First-principles data

compound; space group; system; functional; result
(100) orthorhombic AgLiS surface; Cmcm; 9.0 Å slab; HSE06@PBE; electron affinity 2.81 eV
rhombohedral CdGeO6SnZn; R3; -; DFT (PBEsol); average volume per atom 11.3 Å³/atom
Te (tellurium); -; (10-11)-oriented film, t ≈ 10 Å, outermost Te atoms replaced with S; r2SCAN meta-GGA; ionization potential 5.55 eV
monoclinic Mg4O7Zn3; C2/m; -; revPBE; harmonic mean of the directional hole effective masses 1.429 mₑ